monoclinic GaBiS3 [P21/m] by DD-r2SCANH with spin-orbit coupling → calculated band gap 2.08 eV